Simulation summary

## Al5P2As3 [I-4m2, No. 119]
PBE0 results
computed direct gap E_g,dir: 2.900 eV

## Sc5In3N8 [Immm]
DFT (PBEsol) results
harmonic mean of the directional hole effective masses: 0.959 m₀
isotropic shear modulus μ (Hill approximation): 128.1 GPa
VRH Young's modulus: 316.2 GPa
ν_VRH: 0.234
aggregate compressional wave velocity V_P: 7.817 km s⁻¹